When the etch step (*O)3Si(NH2) + HF(g) + HF(g) → (*O)3SiF + HF(g) + NH3(g) (HF replacing NH2, with a second HF as the proton's relay) on α-SiO2 (cristobalite) (101) functionalized with 4.9 NH2 groups per nm² (cell area 1.63 nm²) is calculated with HSE06-D3(BJ)//r2SCAN+rVV10 with a CCSD(T) cluster correction (remark: r2SCAN+rVV10 missed its lab check on barriers; the surface is metastable, as it has a lower form), the Ea (from the adsorbed state) is 0.58 eV, the transition-state energy minus the sum of the isolated reactant energies is -0.70 eV, the Ea,rev (from adsorbed products) is 0.75 eV and the ΔE_overall (maximum of later-state minus earlier-state energy, incl. desorption) is 0.77 eV.